crystal, system, theory, remark, result
amorphous In-Zn-O with In:Zn = 5:1, "In atom (bonded to 6 O; 3.75 Å from the defect) at an O vacancy holding one H (charge -1; as H on metal; the missing O was bonded to 3 In; nearest metals In at 1.7 Å, In at 1.9 Å, In at 2.3 Å, Zn at 3.0 Å and In at 3.8 Å)", r²SCAN, "not checked against measurements; a learned potential made the glass; it may ionize in a larger cell; metals trap two of the electrons, and in HSE06 such forms are almost never as stable as charge +1; without the cell's charged background, about 0.2 eV higher per unit of positive charge; with the core hole its sign may differ", initial-state In 1s binding-energy shift (relative to its element's mean in the defect-free film) 0.25 eV; initial-state In 1s binding-energy shift (relative to the same atom without the defect) 0.00 eV
amorphous InGaZnO4 (cooled at 3 K/ps), "In atom (bonded to 4 O and 1 H; to 5 O without the defect; 2.02 Å from the defect) at an O vacancy holding two H (charge +2; as one H on metal and a hydroxyl; the missing O was bonded to 2 In and 2 Zn; nearest metals In at 2.1 Å, In at 2.1 Å, Zn at 2.2 Å, Zn at 2.5 Å and Ga at 3.4 Å)", r²SCAN, "not checked against measurements; a learned potential made the glass; without the cell's charged background, about 0.2 eV higher per unit of positive charge; with the core hole its sign may differ", initial-state In 1s binding-energy shift (relative to its element's mean in the defect-free film) 0.63 eV; initial-state In 1s binding-energy shift (relative to the same atom without the defect) 0.66 eV
amorphous In-Ga-O with In:Ga = 3:1, "In atom (with a share of the trapped electrons; neighbours O at 2.04, 2.23, 2.25, 2.37 and 2.39 Å; nearest metal In at 2.87 Å; 1.96 Å from the defect) at an O vacancy (charge 0; the missing O was bonded to 3 In and 1 Ga; nearest metals In at 1.8 Å, In at 2.0 Å, Ga at 2.1 Å, In at 2.7 Å and Ga at 3.7 Å)", r²SCAN, not checked against measurements; a learned potential made the glass; it may ionize in a larger cell; with the core hole its sign may differ, initial-state In 1s binding-energy shift (relative to its element's mean in the defect-free film) 0.07 eV; initial-state In 1s binding-energy shift (relative to the same atom without the defect) 0.29 eV
amorphous In-Zn-O with In:Zn = 1:5, "In atom (bonded to 5 O; to 6 O without the defect; 2.56 Å from the defect) at an O vacancy (charge +2; the missing O was bonded to 1 In and 3 Zn; nearest metals Zn at 2.0 Å, Zn at 2.2 Å, Zn at 2.5 Å, In at 2.6 Å and In at 3.3 Å)", r²SCAN, "not checked against measurements; a learned potential made the glass; without the cell's charged background, about 0.2 eV higher per unit of positive charge; with the core hole its sign may differ", initial-state In 1s binding-energy shift (relative to its element's mean in the defect-free film) 0.26 eV; initial-state In 1s binding-energy shift (relative to the same atom without the defect) 0.49 eV
amorphous In-Ga-Zn oxide (In:Ga:Zn = 3:2:1), "In atom (bonded to 5 O and 1 H; to 6 O without the defect; 1.95 Å from the defect) at an O vacancy holding two H (charge 0; as two H on metals; the missing O was bonded to 1 In and 2 Ga; nearest metals Ga at 2.1 Å, In at 2.1 Å, Ga at 2.4 Å, Ga at 3.2 Å and In at 3.7 Å)", r²SCAN, not checked against measurements; a learned potential made the glass; with the core hole its sign may differ, initial-state In 1s binding-energy shift (relative to its element's mean in the defect-free film) 0.77 eV; initial-state In 1s binding-energy shift (relative to the same atom without the defect) 0.43 eV
amorphous In-Ga-O with In:Ga = 1:1, "In atom (neighbours O at 2.12, 2.14, 2.15 and 2.23 Å; H at 1.80 Å; nearest metal In at 3.24 Å; 1.8 Å from the defect) at an O vacancy holding two H (charge 0; as two H on metals; the missing O was bonded to 2 In and 2 Ga; nearest metals Ga at 2.2 Å, Ga at 2.2 Å, In at 2.3 Å, In at 2.8 Å and In at 3.4 Å)", r²SCAN, not checked against measurements; a learned potential made the glass; with the core hole its sign may differ, initial-state In 1s binding-energy shift (relative to its element's mean in the defect-free film) 0.35 eV; initial-state In 1s binding-energy shift (relative to the same atom without the defect) -0.01 eV
amorphous In-Ga-Zn oxide (In:Ga:Zn = 1:2:1), "In atom (bonded to 5 O; 2.95 Å from the defect) at interstitial H (charge +1; as a hydroxyl; nearest metals Ga at 2.3 Å, Ga at 2.4 Å, In at 2.8 Å, Ga at 2.9 Å and In at 3.0 Å)", r²SCAN, "not checked against measurements; a learned potential made the glass; includes a lasting rearrangement of the glass; without the cell's charged background, about 0.2 eV higher per unit of positive charge; with the core hole its sign may differ", initial-state In 1s binding-energy shift (relative to its element's mean in the defect-free film) -0.09 eV; initial-state In 1s binding-energy shift (relative to the same atom without the defect) 0.11 eV
amorphous In-Zn oxide (In:Zn = 2:1), "In atom (bonded to 6 O; 3.68 Å from the defect) at interstitial H (charge -1; as H on metal; nearest metals Zn at 1.8 Å, In at 1.9 Å, Zn at 2.3 Å, Zn at 2.9 Å and In at 3.5 Å)", r²SCAN, "not checked against measurements; a learned potential made the glass; usually not the lowest form at this charge; without the cell's charged background, about 0.2 eV higher per unit of positive charge; with the core hole its sign may differ", initial-state In 1s binding-energy shift (relative to its element's mean in the defect-free film) -0.32 eV; initial-state In 1s binding-energy shift (relative to the same atom without the defect) 0.07 eV
amorphous In-Zn-O with In:Zn = 1:1, "In atom (bonded to 5 O; 3.71 Å from the defect) at an O vacancy (charge +2; the missing O was bonded to 1 In and 3 Zn; nearest metals In at 1.9 Å, Zn at 2.2 Å, Zn at 2.6 Å, Zn at 3.0 Å and Zn at 3.3 Å)", r²SCAN, "not checked against measurements; a learned potential made the glass; includes a lasting rearrangement of the glass; without the cell's charged background, about 0.2 eV higher per unit of positive charge; with the core hole its sign may differ", initial-state In 1s binding-energy shift (relative to its element's mean in the defect-free film) 0.42 eV; initial-state In 1s binding-energy shift (relative to the same atom without the defect) 0.04 eV
amorphous indium gallium zinc oxide with an atomic ratio of In:Ga:Zn = 5:1:3, "In atom (with a share of the trapped electrons; neighbours O at 2.15, 2.16, 2.35 and 2.35 Å; nearest metal Zn at 2.96 Å; 1.63 Å from the defect) at an O vacancy with one H 3.8 Å away (charge -1; as H on metal; the missing O was bonded to 1 Ga and 2 Zn; the metals nearest to the vacant site are In at 1.6 Å, In at 1.8 Å, Zn at 1.9 Å, Zn at 3.5 Å and In at 3.6 Å)", r²SCAN, "not checked against measurements; a learned potential made the glass; it may ionize in a larger cell; metals trap two of the electrons, and in HSE06 such forms are almost never as stable as charge +1; without the cell's charged background, about 0.2 eV higher per unit of positive charge; with the core hole its sign may differ", initial-state In 1s binding-energy shift (relative to its element's mean in the defect-free film) 0.28 eV; initial-state In 1s binding-energy shift (relative to the same atom without the defect) 0.35 eV
amorphous In-Ga-O with In:Ga = 2:1, "In atom (bonded to 6 O; 3.32 Å from the defect) at an O vacancy with one H 4.4 Å away (charge +1; as H on metal; the missing O was bonded to 1 In and 2 Ga; the metals nearest to the vacant site are Ga at 2.1 Å, Ga at 2.5 Å, In at 2.7 Å, In at 3.1 Å and Ga at 3.2 Å)", r²SCAN, "not checked against measurements; a learned potential made the glass; without the cell's charged background, about 0.2 eV higher per unit of positive charge; with the core hole its sign may differ", initial-state In 1s binding-energy shift (relative to its element's mean in the defect-free film) 0.41 eV; initial-state In 1s binding-energy shift (relative to the same atom without the defect) 0.28 eV
amorphous In-Ga-O with In:Ga = 1:2, "In atom (bonded to 6 O; to 5 O without the defect; 2.66 Å from the defect) at interstitial H (charge +1; as a hydroxyl; nearest metals In at 2.5 Å, In at 2.5 Å, In at 2.7 Å, Ga at 2.7 Å and Ga at 2.7 Å)", r²SCAN, "not checked against measurements; a learned potential made the glass; without the cell's charged background, about 0.2 eV higher per unit of positive charge; with the core hole its sign may differ", initial-state In 1s binding-energy shift (relative to its element's mean in the defect-free film) -0.16 eV; initial-state In 1s binding-energy shift (relative to the same atom without the defect) -0.04 eV
amorphous In-Zn-O with In:Zn = 1:2, "In atom (bonded to 6 O; 3.45 Å from the defect) at interstitial H (charge -1; as H on metal; nearest metals In at 1.9 Å, In at 2.0 Å, Zn at 2.8 Å, In at 2.9 Å and Zn at 3.1 Å)", r²SCAN, "not checked against measurements; a learned potential made the glass; usually not the lowest form at this charge; without the cell's charged background, about 0.2 eV higher per unit of positive charge; with the core hole its sign may differ", initial-state In 1s binding-energy shift (relative to its element's mean in the defect-free film) -0.20 eV; initial-state In 1s binding-energy shift (relative to the same atom without the defect) -0.01 eV
amorphous In-Zn-O with In:Zn = 1:3, "In atom (bonded to 4 O; to 5 O without the defect; 3.96 Å from the defect) at an O vacancy (charge +2; the missing O was bonded to 1 In and 3 Zn; nearest metals Zn at 2.3 Å, In at 2.3 Å, Zn at 2.6 Å, Zn at 2.7 Å and Zn at 2.7 Å)", r²SCAN, "not checked against measurements; a learned potential made the glass; without the cell's charged background, about 0.2 eV higher per unit of positive charge; with the core hole its sign may differ", initial-state In 1s binding-energy shift (relative to its element's mean in the defect-free film) 0.22 eV; initial-state In 1s binding-energy shift (relative to the same atom without the defect) 0.42 eV
amorphous indium gallium zinc oxide with an atomic ratio of In:Ga:Zn = 5:1:6, "In atom (bonded to 5 O; 3.72 Å from the defect) at an O vacancy holding one H (charge +1; as H on metal; the missing O was bonded to 3 In and 1 Ga; nearest metals Ga at 1.7 Å, In at 2.4 Å, In at 2.4 Å, In at 2.8 Å and Zn at 3.5 Å)", r²SCAN, "not checked against measurements; a learned potential made the glass; without the cell's charged background, about 0.2 eV higher per unit of positive charge; with the core hole its sign may differ", initial-state In 1s binding-energy shift (relative to its element's mean in the defect-free film) 0.11 eV; initial-state In 1s binding-energy shift (relative to the same atom without the defect) 0.00 eV
amorphous In-Ga-O with In:Ga = 1:5, "In atom (neighbours O at 2.11, 2.14, 2.14, 2.16, 2.17 and 2.35 Å; nearest metal Ga at 3.10 Å), defect-free, quenched sample 4", r²SCAN, not checked against measurements; a learned potential made the glass, initial-state In 1s binding-energy shift (relative to its element's mean in the defect-free film) -0.50 eV
amorphous indium gallium zinc oxide with an atomic ratio of In:Ga:Zn = 2:1:3, "In atom (bonded to 6 O; 3.81 Å from the defect) at an O vacancy (charge +2; the missing O was bonded to 3 In and 1 Zn; nearest metals In at 2.2 Å, Zn at 2.4 Å, In at 2.4 Å, In at 2.5 Å and Zn at 2.8 Å)", r²SCAN, "not checked against measurements; a learned potential made the glass; without the cell's charged background, about 0.2 eV higher per unit of positive charge; with the core hole its sign may differ", initial-state In 1s binding-energy shift (relative to its element's mean in the defect-free film) 0.08 eV; initial-state In 1s binding-energy shift (relative to the same atom without the defect) -0.04 eV
amorphous indium gallium zinc oxide with an atomic ratio of In:Ga:Zn = 4:1:1, "In atom (bonded to 4 O; 2.56 Å from the defect) at interstitial H (charge +1; as a hydroxyl; nearest metals Zn at 2.4 Å, Ga at 2.5 Å, In at 2.6 Å, In at 2.8 Å and In at 2.9 Å)", r²SCAN, "not checked against measurements; a learned potential made the glass; without the cell's charged background, about 0.2 eV higher per unit of positive charge; with the core hole its sign may differ", initial-state In 1s binding-energy shift (relative to its element's mean in the defect-free film) 0.55 eV; initial-state In 1s binding-energy shift (relative to the same atom without the defect) 0.35 eV
amorphous In-Ga-Zn oxide (In:Ga:Zn = 10:1:1), "In atom (bonded to 5 O; 3.47 Å from the defect) at interstitial H (charge -1; as H on metal; nearest metals In at 1.7 Å, In at 2.0 Å, In at 3.1 Å, In at 3.5 Å and Ga at 3.7 Å)", r²SCAN, "not checked against measurements; a learned potential made the glass; usually not the lowest form at this charge; without the cell's charged background, about 0.2 eV higher per unit of positive charge; with the core hole its sign may differ", initial-state In 1s binding-energy shift (relative to its element's mean in the defect-free film) 0.19 eV; initial-state In 1s binding-energy shift (relative to the same atom without the defect) 0.00 eV
amorphous indium gallium zinc oxide with an atomic ratio of In:Ga:Zn = 2:3:1, "In atom (bonded to 5 O; 3.96 Å from the defect) at an O vacancy holding one H (charge +1; as H on metal; the missing O was bonded to 3 In and 1 Ga; nearest metals In at 2.3 Å, In at 2.4 Å, Ga at 2.4 Å, In at 2.5 Å and Ga at 2.8 Å)", r²SCAN, "not checked against measurements; a learned potential made the glass; without the cell's charged background, about 0.2 eV higher per unit of positive charge; with the core hole its sign may differ", initial-state In 1s binding-energy shift (relative to its element's mean in the defect-free film) 0.27 eV; initial-state In 1s binding-energy shift (relative to the same atom without the defect) 0.03 eV
amorphous indium gallium zinc oxide with an atomic ratio of In:Ga:Zn = 3:1:2, "In atom (bonded to 6 O; 3.91 Å from the defect) at an O vacancy (charge +2; the missing O was bonded to 2 In, 1 Ga and 1 Zn; nearest metals In at 2.0 Å, Ga at 2.1 Å, In at 2.6 Å, Zn at 2.8 Å and Zn at 3.2 Å)", r²SCAN, "not checked against measurements; a learned potential made the glass; includes a lasting rearrangement of the glass; without the cell's charged background, about 0.2 eV higher per unit of positive charge; with the core hole its sign may differ", initial-state In 1s binding-energy shift (relative to its element's mean in the defect-free film) -0.04 eV; initial-state In 1s binding-energy shift (relative to the same atom without the defect) 0.39 eV